Computed values

PET-MAD-S 1.6 (machine-learned potential) gives hafnium zirconium titanium oxide (Hf2ZrTiO8) in P-4m2 (at 1.5 gigapascals) a volume of 10.8 Å^3/atom.